First-principles data

Calculations on an Au interstitial defect (Au<sub>i</sub>) in gallium arsenide (charge +1, atom: Au with 3 Ga at 2.54 to 2.56 Å and 3 As at 2.55 Å, part of the defect) with r2SCAN yield a Bader charge of Au (ground state) of -0.32 e.